Computed values

[PBEsol] CsRb5Au2Br4 (space group C2/m), -0.5% biaxial strain in the (001) plane: calculated band gap = 3.21 eV